DFT results

crystal & theory & remark & upper limit of log10 k∞ (k∞ in s⁻¹) at 200 °C & upper limit of log10 k∞ (k∞ in s⁻¹) at 300 °C & upper limit of log10 k∞ (k∞ in s⁻¹) at 400 °C \\
\hline
gas-phase reaction SnMe3(OtBu) → SnMe2(OtBu) + Me & a collision-limit estimate on ωB97M(2)//PBE0-D3(BJ) & not checked against measurements & -13.8 & -8.2 & -4.3 \\
the gas-phase reaction Te(NHtBu)2 → Te(NHtBu) + NHtBu & a collision-limit estimate on r2SCAN-D4//PBE0-D3(BJ) & not checked against measurements & 0.6 & 4.2 & 6.7 \\
gas-phase reaction GaH2(NHtBu) → GaH2 + NHtBu & a collision-limit estimate on r2SCAN-D4//PBE0-D3(BJ) & not checked against measurements & -19.0 & -12.3 & -7.7 \\
gas-phase reaction W(CO)5(PMe3) → W(CO)4(PMe3) + CO & a collision-limit estimate on CCSD(T)//PBE0-D3(BJ) & not checked against measurements & -2.5 & 1.0 & 3.5 \\